DFT results

formula  symmetry  system  functional  remark  result  observed
As4GaIn3  R3m, no. 160  tin on the indium site (SnIn) (site 3 of 3), 1 of 12 replaced  PBE  -  lattice parameter along the a axis 4.312 Å; unit-cell parameter c 42.19 Å; average nearest-neighbor distance at the 4-coordinate dopant site 2.683 Å; relative change in mean atomic volume 0.847 %  -
Ga2AlP2Sb  I-4m2  -  r²SCAN+D3(BJ)  -  computed bandgap energy 0.79 eV  -
Au4IN  I-4m2, no. 119  (1 0 0)-oriented surface, 10.8 Å thick  PET-MAD-S 1.6 (machine-learned potential)  -  surface energy per unit area 0.44 J m-2  -
Li2Mg  Cmcm, no. 63  -  PBEsol  -  N(E) within ~0.4 eV of E_F 0.485 states/eV per atom  -
CoHf2Ni2PtSi4  Cm, no. 8  -  PBEsol  -  crystal density 10.13 g/cm³; avg. NN distance r_NN 2.371 Å; lattice parameter along the a axis 10.50 Å; cell parameter along the b axis 3.749 Å; unit-cell parameter c 7.491 Å; cell angle beta (conventional cell) 110.9 deg  -
NbNiAl2  I-4m2  -  PBEsol  doubtful: it includes the strain energy of another functional's geometry  formation enthalpy -0.26 eV/atom  -
Mg2O4Si  Fd-3m, no. 227  -  PBEsol0  -  computed widest DOS gap near the Fermi level E_F 7.287 eV; computed energy of the lowest unoccupied state relative to the highest occupied state 7.287 eV  Mg2O4Si (forsterite, Pnma): band gap 8.7 eV (300 K, normal-incidence specular reflectance)
La2YScO6  Cm  (010) surface, 7.5 Å film  optB88-vdW  doubtful: it includes the strain energy of another functional's geometry  surface energy per unit area 1.13 J m-2  -
GeSb2Te4  R-3m, no. 166  (10-11)-oriented surface, 11.0 Å thick  PBEsol  doubtful  N(E) within ~0.2 eV of E_F 0.218 states/eV per atom  -
Al3Ga2Sb5  Imm2, no. 44  (1 0 0)-oriented surface, 8.7 Å thick  r2SCAN  -  VBM depth below vacuum 4.96 eV  -
MoFeP  Pnma  (010) surface, 5.5 Å film  PBEsol  doubtful  work function φ 4.67 eV  -
ferroelectric LiTaO3  R3c  (11-20) surface, 10.3 Å film  PBE  doubtful: it includes the strain energy of another functional's geometry  surface energy per unit area 1.18 J m-2  -
shandite-type Co3S2Sn2  -  neutral cobalt on the tin site (CoSn) (6-fold site), simulation box of 28 atoms  PBE  doubtful: the moment doesn't fit the electron count, so bands are partly filled on this k-mesh  net spin magnetic moment per cell 4.428 μB; maximum site-projected spin moment 2.152 μB  -
S4SnZr  P2/m, no. 10  nanosheet, 1-layer  r²SCAN+rVV10  -  computed direct gap E_g,dir 1.267 eV  -
Ga6P3Sb2As  C2  -  r2SCAN  -  formation enthalpy -0.36 eV/atom  -
O8Ti3Zr  Cm, no. 8  -  PBEsol  -  formation enthalpy -3.23 eV/atom  -